ωB97X-D3(BJ) run on vapor-phase oxidative addition of HF at the metal center of Ru(dmbd)(CO)₂ leading to RuH(dmbd)F(CO)₂, dmbd: 2,3-dimethylbutadiene finished: q(Ru) (Hirshfeld, product) = 0.32 e